Computed values

At the r2SCAN+rVV10 level, C12H12CdI2N6(0 0 1) in P-1, No. 2 (I-terminated, with Cd beneath, from the bulk band edges) shows an ionization potential (IP) of 6.72 eV.
According to DFT-HSE06, cubic perovskite CsHgF3(1 0 0) (CsF-terminated, with HgF2 beneath, from the bulk band edges) has an ionization potential (IP) of 6.11 eV.
At the DFT-HSE06 level, In1 La1 O6 Te1(0001) in P-31c, No. 163 (terminated by half a plane of La, with 3 O beneath, from the bulk band edges) shows an ionization potential (IP) of 6.07 eV.
At the DFT-HSE06 level, bismuth nickelate(1 2 1) in P2_1/m, No. 11 (terminated by 3 O, with O beneath, from the bulk band edges) shows an ionization potential (IP) of 6.72 eV.
At the DFT-r2SCAN level, N3 Sr2 V1(0 1 0) in C2/c, No. 15 (terminated by 2 Sr, with 2 N beneath, from the bulk band edges) shows an ionization potential (IP) of 2.41 eV.
According to DFT-r2SCAN, Ag3 Al1 Ga2 Se6(1 1 0) in I-4, No. 82 (terminated by 3 Se, with Ag3GaAl2 beneath, from the bulk band edges) has an ionization potential (IP) of 5.79 eV.
At the DFT-r2SCAN level, barium tetragermanate(10-11) in P321, No. 150 (terminated by half a plane of O, with Ge2O3 beneath, from the bulk band edges) shows an ionization potential (IP) of 7.80 eV.
According to r2SCAN+U, the (0001) surface of Ca4MnF10 in R-3m (ending in F over Ca, F, F, Ca, F and F, from the bulk band edges) has an ionization potential (IP) of 6.47 eV.
At the r2SCAN+rVV10 level, Na1 Nd1 Se2(10-14) in R-3m, No. 166 (Na1 Nd1 Se2-terminated, with Na1 Nd1 Se2 beneath, from the bulk band edges) (remark: 4f levels left out) shows an ionization potential (IP) of 5.26 eV.
At the DFT-HSE06 level, the (100) surface of Ca3Ge2As4 in P21/c (ending in Ca (out of CaGe) over half a plane of As, As, Ge (out of CaGe) and 2 Ca, from the bulk band edges) shows an ionization potential (IP) of 3.46 eV.
According to DFT-HSE06, Ca1 O10 S3(0 0 1) in P2_1/c, No. 14 (terminated by O (out of 3 O), with O, S, O, 2 O (out of 3 O), SO, O, O, CaO2, 2 S, CaO2, O, O, SO, 3 O, O, S, O, O, S, O, 3 O, SO and 2 O beneath, from the bulk band edges) has an ionization potential (IP) of 10.11 eV.
According to DFT-r2SCAN, Ag2 As1 Cu1 S4(0 0 1) in I-4, No. 82 (terminated by Ag (out of AgCu), with 2 S beneath, from the bulk band edges) has an ionization potential (IP) of 5.12 eV.
At the r2SCAN+U level, Ba3 Co1 O9 Ru2(1 1 0) in Cmcm, No. 63 (terminated by half a plane of Ba2Co2, with O beneath, from the bulk band edges) shows an ionization potential (IP) of 4.10 eV.
At the DFT-HSE06 level, B2 Ba2 Cu1 O6(0 0 1) in C2/m, No. 12 (Ba-terminated, with 2 O beneath, from the bulk band edges) shows an ionization potential (IP) of 4.78 eV.
According to DFT-HSE06, S2 Tl1 Tm1(0001) in R-3m, No. 166 (terminated by half a plane of Tl, with S beneath, from the bulk band edges) (remark: 4f levels left out) has an ionization potential (IP) of 4.08 eV.
According to DFT-HSE06, As3 Sb1 Se6(1 0 -1) in P2_1/m, No. 11 (Se-terminated, with As, Se and As beneath, from the bulk band edges) has an ionization potential (IP) of 5.33 eV.